With optB88-vdW, we obtain for MoWIrCu (No. 22) a mean atomic volume of 14.6 A^3/atom.
With HSEsol, we obtain for CaCdGe (No. 129) a mean atomic volume of 23.2 A^3/atom.
Calculations on Nb6Pt3CuNi2 (C2/m) (at 5 GPa) with PET-OMAD-S (machine-learned potential) yield a mean atomic volume of 14.7 A^3/atom.
With LDA, we obtain for Ca₃AlO (No. 221) (+0.5% uniaxial strain parallel to [110]) (remark: doubtful: the k-mesh, or the interpolation on it, may be too coarse) a mean atomic volume of 21.5 A^3/atom.